Simulation summary

Compound & Space group & Theory & Volume per atom [Å³ per atom] \\
\hline
Ba$_2$ZrTeO$_6$ & R3m, No. 160 & r2SCAN & 16 \\
GaAlAs$_2$ & Pna2$_1$, No. 33 & HSE06 & 23 \\
Co$_3$Ni$_2$Al$_4$Si$_2$ & Immm, No. 71 & r2SCAN & 12 \\
InAsO$_3$ & Pnma, No. 62 & r2SCAN & 13 \\
Ra3Hf8N12 & P321 & r2SCAN & 15 \\
TiW3 & Fm-3m & PBEsol & 16 \\
Ti$_{12}$N & P$\bar{3}$1m, No. 162 & r2SCAN & 16 \\
ReRu$_2$Ir & Cmcm, No. 63 & r2SCAN & 14 \\
MnBe & Pm$\bar{3}$m, No. 221 & r2SCAN & 10 \\
Mg$_{25}$Al$_2$O$_{28}$ & R$\bar{3}$m, No. 166 & r2SCAN & 9 \\
SrLu$_2$Hf$_4$S$_{12}$ & P$\bar{3}$1m, No. 162 & r2SCAN & 25 \\
AcAsS & P2$_1$/m, No. 11 & r2SCAN & 27 \\
Hg$_7$Si$_{12}$O$_{24}$ & P6/mmm, No. 191 & HSE06 & 21 \\
MgBeS$_2$ & I$\bar{4}$2d, No. 122 & HSE06 & 18 \\
HfW$_2$C$_3$ & P6$_3$/mmc, No. 194 & r2SCAN & 11 \\
PtCuAs$_4$ & P2$_1$/c, No. 14 & r2SCAN & 18 \\
RuPt$_2$Au$_2$ & R$\bar{3}$m, No. 166 & r2SCAN & 16 \\
Co21Cu6Al25Ge2 & R-3m & r2SCAN & 12 \\
NiSn6O8 & Fm-3m & r2SCAN & 15 \\
Nb18Sb11Te31 & P3m1 & r²SCAN+rVV10 & 26 \\
PbMg(BO3)2 & R-3 & r2SCAN & 10 \\
Hf$_4$NbC$_4$N & Cm, No. 8 & PBEsol & 12 \\
BaSrLaAlS$_5$ & Ima2, No. 46 & HSE06 & 24 \\
Ra$_3$BiI$_3$ & Pm$\bar{3}$m, No. 221 & r²SCAN+rVV10 & 54 \\